First-principles data

Within DFT (r2SCAN), SrY2Pt9 (R-3m) is found to have an interband imaginary permittivity ε″ at 3 eV of 13 and an interband imaginary permittivity ε″ at 5 eV of 5.6.

Mg3AuAl3Si2 (P-62m) was studied in DFT (r2SCAN), where its interband imaginary permittivity ε″ at 3 eV equals 34 and its interband imaginary permittivity ε″ at 5 eV equals 6.0.

Y3Au3Al8 (C2/m) was studied in DFT (r2SCAN), where its interband imaginary permittivity ε″ at 0.5 eV equals 65, its interband imaginary permittivity ε″ at 0.75 eV equals 53, its interband imaginary permittivity ε″ at 1 eV equals 38, its interband imaginary permittivity ε″ at 1.25 eV equals 33, its interband imaginary permittivity ε″ at 1.5 eV equals 28 and its interband imaginary permittivity ε″ at 2 eV equals 24.

Within r2SCAN+rVV10, AgSb5 (Cmmm) is found to have an interband imaginary permittivity ε″ at 0.5 eV of 98, an interband imaginary permittivity ε″ at 0.75 eV of 63, an interband imaginary permittivity ε″ at 1 eV of 42, an interband imaginary permittivity ε″ at 1.25 eV of 42, an interband imaginary permittivity ε″ at 1.5 eV of 46 and an interband imaginary permittivity ε″ at 2 eV of 23.

Sr7Sn3O2 (Cmmm) was studied in DFT (r2SCAN), where its interband imaginary permittivity ε″ at 3 eV equals 8.8 and its interband imaginary permittivity ε″ at 5 eV equals 5.0.

Within DFT (r2SCAN), La2MgRh4P3 (P-4m2) is found to have an interband imaginary permittivity ε″ at 0.5 eV of 48, an interband imaginary permittivity ε″ at 0.75 eV of 32, an interband imaginary permittivity ε″ at 1 eV of 32, an interband imaginary permittivity ε″ at 1.25 eV of 25, an interband imaginary permittivity ε″ at 1.5 eV of 15 and an interband imaginary permittivity ε″ at 2 eV of 15.

Within DFT (r2SCAN), Zr3GeP (Cmcm) is found to have an interband imaginary permittivity ε″ at 3 eV of 14 and an interband imaginary permittivity ε″ at 5 eV of 8.8.

Mg3PtAg2 (P4/mmm) was studied in DFT (r2SCAN), where its interband imaginary permittivity ε″ at 0.5 eV equals 70, its interband imaginary permittivity ε″ at 0.75 eV equals 49, its interband imaginary permittivity ε″ at 1 eV equals 23, its interband imaginary permittivity ε″ at 1.25 eV equals 15, its interband imaginary permittivity ε″ at 1.5 eV equals 12 and its interband imaginary permittivity ε″ at 2 eV equals 9.2.

Within DFT (r2SCAN), MgCuAuGa (F-43m) is found to have an interband imaginary permittivity ε″ at 3 eV of 11 and an interband imaginary permittivity ε″ at 5 eV of 4.3.

Within DFT (r2SCAN), spinel CuCr2Se4 is found to have an interband imaginary permittivity ε″ at 3 eV of 8.6 and an interband imaginary permittivity ε″ at 5 eV of 8.5.

MgPd2Sb2 (Pmmn) was studied in DFT (r2SCAN), where its interband imaginary permittivity ε″ at 3 eV equals 11 and its interband imaginary permittivity ε″ at 5 eV equals 7.9.

Within DFT (r2SCAN), Sc3RhPdGa3Ge (P-6) is found to have an interband imaginary permittivity ε″ at 3 eV of 16 and an interband imaginary permittivity ε″ at 5 eV of 8.1.